Simulation summary

| compound | symmetry | theory | position of the strongest infrared absorption band [cm-1] | intensity of the strongest IR band [km/mol] | total intensity of the IR-active modes [km/mol] | frequency of the highest polar LO mode [cm-1] |
|---|---|---|---|---|---|---|
| orthorhombic sodium perchlorate | - | DFT-r2SCAN | 1103 | 637 | 2170 | 1207 |
| monoclinic Mn1 O6 Si2 Zn1 | C2/c | r2SCAN+U and HSE06 | 895 | 1409 | 7037 | 1118 |
| ScSbS3 | P21/m | r2SCAN+rVV10 and r2SCAN | 246 | 857 | 3148 | 357 |
| orthorhombic thulium orthoferrite (TmFeO₃) | Pnma | r2SCAN+U and HSE06 | 326 | 905 | 4837 | 680 |
| trigonal Ca1 F6 Mg1 Ni1 | P-31c | r2SCAN+U and HSE06 | 397 | 974 | 2225 | 561 |
| orthorhombic magnesium orthotitanate (Mg₂TiO₄) | Pbam | DFT-r2SCAN | 33 | 1772 | 7597 | 763 |
| hexagonal In1 N3 Sr3 | P6₃/m | DFT-r2SCAN | 289 | 2723 | 5990 | 569 |
| Mg2FeNbO6 | R3 | r2SCAN+U and HSE06 | 411 | 1937 | 11364 | 801 |
| orthorhombic As1 Ba1 Mg1 P1 Sr1 | Cmc2₁ | r2SCAN+rVV10 and r2SCAN | 204 | 363 | 2028 | 315 |
| monoclinic Ba1 Be1 F1 O4 P1 | Cc | DFT-r2SCAN | 1015 | 602 | 4937 | 1155 |
| orthorhombic Cs1 Gd1 Se3 Zn1 | Cmcm | r2SCAN+rVV10 and HSE06 | 130 | 361 | 993 | 244 |
| monoclinic tellurium disulfide (TeS₂) | C2 | r2SCAN+rVV10 and r2SCAN | 164 | 150 | 279 | 413 |
| trigonal manganese silicon telluride (Mn₃Si₂Te₆) | P-31c | r2SCAN+rVV10 and HSE06 | 355 | 944 | 2583 | 367 |
| orthorhombic lithium manganese silicate (Li₂MnSiO₄) | Pnma | r2SCAN+U and HSE06 | 889 | 885 | 4473 | 1009 |
| monoclinic Sn(SO₄)₂·2H₂O | P2₁/c | r2SCAN+rVV10 and r2SCAN | 2979 | 5791 | 21929 | 3105 |
| skutterudite Co2Ge3S3 | R-3 | DFT-r2SCAN | 254 | 388 | 2710 | 385 |
| rhombohedral Ba1 Hg1 O2 | R-3m | DFT-r2SCAN | 604 | 1020 | 1719 | 707 |
| orthorhombic K2 Pd3 Se4 | Fddd | r2SCAN+rVV10 and r2SCAN | 87 | 118 | 515 | 255 |
| triclinic F12 Mn1 P2 | P-1 | r2SCAN+U+rVV10 and HSE06 | 858 | 969 | 5163 | 977 |
| tetragonal K1 O7 Si2 U1 | P4/mbm | r2SCAN+U and HSE06 | 924 | 3547 | 12217 | 1224 |
| trigonal Al1 Ga1 S1 Te1 | P3m1 | r2SCAN+rVV10 and r2SCAN | 321 | 815 | 1072 | 413 |
| cubic thorium(IV) phosphide (Th₃P₄) | I-43d | DFT-r2SCAN | 211 | 3867 | 6997 | 292 |
| weberite-type La₃NbO₇ | Pnma | DFT-r2SCAN | 217 | 1976 | 13997 | 819 |
| orthorhombic Ca1 O11 Ti5 | Pnma | DFT-r2SCAN | 435 | 3874 | 32321 | 922 |
| K2CoF4 | C2/m | r2SCAN+U and HSE06 | 369 | 268 | 1274 | 513 |
| orthorhombic Cd3 Hg1 Se4 | Pmn2₁ | r2SCAN+rVV10 and r2SCAN | 156 | 412 | 1325 | 201 |
| BaSr3Ge2 | Pmc21 | DFT-r2SCAN | 72 | 305 | 1720 | 166 |
| triclinic F2 Mn1 O8 P2 V1 | P-1 | r2SCAN+U and HSE06 | 860 | 5142 | 21875 | 1219 |
| rhombohedral Ca1 Mg1 P2 Se6 | R3 | r2SCAN+rVV10 and r2SCAN | 199 | 943 | 2142 | 484 |
| orthorhombic potassium thiocyanate (KSCN) | Pbcm | DFT-r2SCAN | 2074 | 526 | 1208 | 2099 |
| double perovskite Ca₂ScOsO₆ | - | r2SCAN and HSE06 | 551 | 1783 | 12706 | 772 |
| Co2SiO4 | Imma | r2SCAN+U and HSE06 | 877 | 996 | 4902 | 999 |